Relaxed structures from a DFT study of the aqueous equilibrium [Au(HSO4)(H2O)3]²⁺ ⇌ [Au(SO4)(H2O)3]⁺ + H⁺; ligand, in any protonation state: sulfate

They can include metastable forms and fragments. Learned potentials proposed many of the starting structures.

A dissolved species (1 Au, 7 H, 7 O and 1 S atoms, charge +2, singlet), relaxed in B3LYP-D4 in a continuum of water:
16
pbc="F F F"
Au -0.676 0.532 0.017
O 0.301 -0.477 1.425
S 1.291 -1.644 1.153
O 1.627 -2.181 2.426
O 2.596 -0.965 0.611
O 0.746 -2.498 0.125
O -1.719 1.691 -1.282
O -1.313 -1.149 -0.88
O -0.149 2.217 0.998
H 2.57 -0.772 -0.351
H -1.282 1.738 -2.159
H -2.628 1.354 -1.437
H -1.383 -1.047 -1.853
H -0.655 -1.88 -0.7
H -0.003 2.972 0.388
H 0.676 2.11 1.519

A dissolved species (1 Au, 7 H, 7 O and 1 S atoms, charge +2, singlet), relaxed in B3LYP-D4 in a continuum of water:
16
pbc="F F F"
Au 0.307 -0.785 -0.183
O 0.289 0.301 1.484
S -0.009 1.824 1.545
O 0.25 2.221 2.886
O -1.559 1.952 1.346
O 0.657 2.483 0.448
O -0.793 -2.142 0.833
O 1.489 0.523 -1.147
O 0.341 -2.047 -1.768
H 1.325 1.438 -0.779
H -1.428 -1.713 1.447
H 1.24 -2.118 -2.157
H -0.254 -1.741 -2.487
H -1.833 1.974 0.404
H -1.317 -2.719 0.236
H 1.294 0.547 -2.108

A dissolved species (1 Au, 7 H, 7 O and 1 S atoms, charge +2, singlet), relaxed in B3LYP-D4 in a continuum of water:
16
pbc="F F F"
Au 0.263 0.726 0.304
O 1.302 -3.416 -0.147
S 0.324 -2.386 -0.098
O 1.113 -1.054 0.049
O -0.321 -2.329 -1.527
O -0.728 -2.426 0.888
O -0.541 2.566 0.598
O 1.471 1.396 -1.166
O -0.841 0.06 1.847
H 0.131 3.231 0.863
H 1.566 0.741 -1.892
H -1.025 -0.913 1.72
H 1.147 2.227 -1.575
H -1.705 0.523 1.9
H -0.976 2.911 -0.212
H -1.181 -1.857 -1.552

A dissolved species (1 Au, 7 H, 7 O and 1 S atoms, charge +2, singlet), relaxed in B3LYP-D4 in a continuum of water:
16
pbc="F F F"
Au -0.818 -0.117 0.11
O 0.393 1.458 0.021
S 1.925 1.423 0.285
O 2.351 2.78 0.294
O 2.553 0.782 -1.001
O 2.192 0.567 1.414
O -2.141 -1.649 0.229
O -0.137 -0.633 1.931
O -1.571 0.484 -1.663
H 2.547 -0.199 -0.996
H -3.068 -1.328 0.213
H -2.048 -2.287 -0.511
H 0.817 -0.348 2.012
H -0.171 -1.603 2.075
H -0.895 0.929 -2.218
H -1.929 -0.26 -2.194

A dissolved species with 12 outer waters (1 Au, 31 H, 19 O and 1 S atoms, charge +2, singlet), relaxed in B3LYP-D4 in a continuum of water:
52
pbc="F F F"
Au 0.078 -1.172 -1.472
O 0.812 -2.829 -2.351
S 2.23 -2.777 -2.98
O 2.486 -4.081 -3.516
O 3.205 -2.552 -1.81
O 2.295 -1.647 -3.886
O -0.612 0.496 -0.603
O -0.001 -0.259 -3.263
O 0.195 -2.155 0.266
H 3.223 -1.575 -1.371
H 0.19 1.142 -0.6
H -0.956 0.422 0.395
H 0.065 0.84 -3.224
H 0.779 -0.581 -3.774
H -0.733 -2.164 0.749
H 0.878 -1.691 0.867
O -3.203 2.615 1.663
H -2.86 3.348 1.127
H -4.029 2.358 1.223
O 0.915 1.166 2.888
H 1.261 2.005 2.496
H 1.027 1.247 3.848
O -2.079 -2.058 1.325
H -2.312 -2.691 2.052
H -2.037 -1.151 1.705
O 1.84 3.371 1.542
H 2.744 3.66 1.748
H 1.296 4.172 1.614
O 3.246 -0.329 -0.676
H 2.89 -0.524 0.235
H 4.167 -0.047 -0.555
O 1.487 1.955 -0.787
H 2.187 1.269 -0.818
H 1.668 2.508 0.011
O -1.46 0.544 1.741
H -0.667 0.805 2.276
H -2.091 1.31 1.75
O 2.013 -0.944 1.637
H 1.655 -0.171 2.155
H 2.494 -1.502 2.267
O 0.108 2.193 -3.178
H -0.804 2.408 -2.851
H 0.693 2.354 -2.403
O -2.896 -1.776 -1.376
H -3.12 -0.838 -1.473
H -2.737 -1.892 -0.416
O -2.377 2.215 -2.06
H -1.988 1.556 -1.451
H -2.656 2.948 -1.491
O -2.715 -3.878 3.228
H -3.627 -3.794 3.552
H -2.167 -3.833 4.027
